Computed values

Within HISS, near-interfacial V_O defect with one Cl atom added, a-SiO2 on a-InGaZnO4 (z = 0.7 Å into amorphous InGaZnO4, with z = 0 at interface 2) (remark: one site in one model; shallow levels aren't counted) is found to have a charge state stable throughout the band gap of amorphous InGaZnO4 of 1 e.